{"formula": "clean Al(111)", "case": "surface Al atom (bonded to 7 Al, and to C of the adsorbate; 0.2 Å above the adsorbate-free surface's top heavy atom) beside the adsorbed product of the step OMe* → H2C=O* + H* (earlier: OMe is adsorbed alone), coverage 0.91 per nm²", "xc": "r2SCAN+rVV10", "remark": "the product may have lower forms", "d_min(Al–Al) [Å]": 2.66, "max. Al-Al bond distance [Å]": 2.98, "bond length between surface Al and adsorbate C [Å]": 2.01}